H* on Mo(110) with 10.7 pre-adsorbed O* per nm², slab cell with a surface area of 1.12 nm² by r2SCAN+rVV10//rev-vdW-DF2 (remark: the same calculation in rev-vdW-DF2 missed its lab check on clean surfaces; the layer rearranges into a lower form than its reference; the layer has a lower arrangement that the search missed) => ΔEf (vs. H2(g)) -0.56 eV, E_ads − E_ads(clean surface), positive if weaker 0.25 eV
cyclo-CH(O)CH2CH2CHCHCH adsorbed on Ru(10-11) by rev-vdW-DF2 (remark: this method missed its lab check) => E_f [H2O(g)/CH4(g)/H2(g) reference] 4.08 eV
cyclo[CH2CH2CHCHCH]/C54-TiSi2(111), Si-terminated by optB88-vdW//rev-vdW-DF2 (remark: the same calculation in rev-vdW-DF2 missed its lab check) => formation energy (reference species: CH4(g), H2(g)) 4.65 eV
Cl on O's site in amorphous InGaZnO4, at an O site originally bonded to Ga at 1.90 Å, Zn at 2.13 Å, In at 2.18 Å, In at 2.25 Å, Fermi level at the conduction band minimum, against ½Cl2 and ½O2 by DD-PBE0 (remark: a learned potential made the glass; not checked against measurements; one site in one model; includes a lasting rearrangement of the glass) => formation energy in charge state +1 2.00 eV
CH3CHC(O)CHCCC/Ir(211) adsorption system by r2SCAN+rVV10//rev-vdW-DF2 (remark: the same calculation in rev-vdW-DF2 missed its lab check) => E_f [CH4(g)/H2O(g)/H2(g) reference] 7.46 eV
PH2 on a NiSi(010) surface terminated by both Ni and Si atoms (indexed with b < a < c) by optB88-vdW//rev-vdW-DF2 (remark: the same calculation in rev-vdW-DF2 missed its lab check) => formation energy (reference species: PH3(g), H2(g)) -1.22 eV
adsorbed NH on Rh(111) with preadsorbed C at 4.0 atoms/nm², slab cell with a surface area of 1.01 nm² by rev-vdW-DF2 (remark: this method missed its lab check on clean surfaces; the layer rearranges into a higher form than its reference, and a lower one may exist) => formation energy (reference species: NH3(g), H2(g)) 0.08 eV, E_ads − E_ads(clean surface), positive if weaker 0.33 eV
CH3CH(CH3)NCCH3 adsorbed on Al/Ni-terminated NiAl(110) by rev-vdW-DF2 (remark: this method missed its lab check) => E_f [CH4(g)/NH3(g)/H2(g) reference] 3.67 eV